Simulation summary

Compound & Symmetry & System & Functional & Remark & Result \\
\hline
triclinic La₆IrP₂Se₃ & P1̄ & Laᵢ (q = 0) center, 36-atom cell, from the pure elements & vdW-DF-cx & doubtful: it includes the strain energy of another functional's geometry & defect formation enthalpy ΔHf 2.98 eV \\
tetragonal Ti₄TaRu₃Al₂ & P4mm & - & PET-MAD-S 1.6 (machine-learned potential) & doubtful: it relaxed to a cell whose proportions differ from the given one's by over 8% & ΔEf -0.54 eV/atom \\
monoclinic WSSe & Pm & sheet, 1 layer & r²SCAN+D3(BJ) & - & E_vac − E_VBM 5.57 eV \\
In2AlGaSSe3 & Pm & - & rev-vdW-DF2 & - & ΔEf -0.61 eV/atom \\
trigonal LiCaGaF₆ & P312 & - & HSE06 & - & calculated largest gap near EF 9.053 eV; calculated energy of the lowest unoccupied state relative to the highest occupied state 9.053 eV \\
chalcostibite CuSbS2 & Pnma & I substituting for S (4-fold site), 12.5% I & PBEsol & - & calculated energy of the lowest unoccupied state relative to the highest occupied state 0.000 eV \\
LuVO4 & - & (001) film, about 8 Å thick (on the ordered crystal's own axes), with Se for the outermost O & PBEsol & - & mean nearest-neighbor separation 1.993 angstrom; thickness t measured between outermost atomic centres 8.506 angstrom; dNN between a substituted site and the rest of the film 2.427 angstrom \\
monoclinic In₆PSb₅ & C2 & - & PBEsol & - & compression modulus 46 GPa \\
CrSeBr & Pmmn & sheet, 1 layer & LDA & - & cleavage energy 0.16 J/m2 \\
Sr2SiO4 & Fddd & (001) surface, 16.1 Å film & r2SCAN & - & E_vac − E_CBM 1.89 eV \\
orthorhombic Ru₃CuAl₄ & Pmmm & V_Cu (q = 0) center, 32-atom cell, from the pure elements & HSE06 & doubtful: it includes the strain energy of another functional's geometry & defect formation enthalpy ΔHf 1.22 eV \\
monoclinic ordered Mg₀.₂₅Zn₀.₇₅S₀.₅Se₀.₅ & Pm & Mg_Zn (q = 0) center (site 3 of 3), 32-atom cell & r2SCAN & - & calculated largest gap near EF 2.498 eV; calculated energy of the lowest unoccupied state relative to the highest occupied state 2.498 eV \\
Ti4Rh5Al & P4/mmm & - & PET-OMAD-S (machine-learned potential) & - & compression modulus 193 GPa \\
rhombohedral RbScTl₂I₆ & R3 & Pb_Tl center (site 1 of 2), 1 in 6 & MS0 & doubtful: it includes the strain energy of another functional's geometry & substitution energy 1.41 eV \\
rhombohedral SbAlO₃ & R3m & - & HSE06 & - & cell volume per atom 11.4 A^3/atom \\
tetragonal dinickel boride & I4/mcm & Fe_Ni center, 1 in 16 & LDA & - & DOS within ~0.4 eV of EF 0.685 states/eV per atom; spin polarisation near the Fermi level -8.75 %; total spin magnetic moment of the cell 2.18 Bohr magnetons; maximum site-projected spin moment 1.618 Bohr magnetons \\